Calculated properties

Crystal; Case; Functional; Lower end of the W–W bond-length range [Å]; W-W bond length (max) [Å]; Distance from W to the nearest C atom of the adsorbate [Å]; Longest surface–adsorbate W–C bond [Å]; W(surface)-N(adsorbate) bond distance [Å]
bare W(110); "surface W atom (bonded to 10 W, and to 3 C and N of the adsorbate; level with the adsorbate-free surface's top heavy atom) beside intact adsorbed benzotriazole, coverage 0.88 per nm²"; r²SCAN+rVV10; 2.65; 3.27; 2.20; 2.52; 2.28